cubic NaI [Fm-3m, cubic] / r2SCAN+D3(BJ)-ATM / average high-frequency dielectric constant 3.210 / directionally averaged long-wavelength refractive index 1.792 / Δn (n_e − n_o) 0.000; vs experiment: electronic permittivity = 2.91 (rock-salt, square of optical refractive index), refractive index = 1.85 (emission peak 415 nm)
hexagonal WMoS2Se2 [P-6m2, hexagonal], +1% uniaxial strain along [1-100] / PBE+D3(BJ) (remark: doubtful) / average high-frequency dielectric constant 13.08
H2CdO2 [P-3m1], -1.5% uniaxial strain along [0001], other dimensions held / DFT-LDA / average high-frequency dielectric constant 3.742 / directionally averaged long-wavelength refractive index 1.934 / Δn (n_e − n_o) -0.230 / softest optical mode frequency at q = 0 (negative if unstable) 260.6 cm^-1; vs experiment: unstrained H2CdO2 (P-3m1): refractive index = 1.7 (at 589 nm, along c)
cubic AlN [F-43m, cubic] / GGA-PBE / average high-frequency dielectric constant 4.635 / directionally averaged long-wavelength refractive index 2.153 / Δn (n_e − n_o) 0.000; vs experiment: electronic permittivity = 4.2 (zinc blende); AlN (P63mc): refractive index = 2.15 (infrared)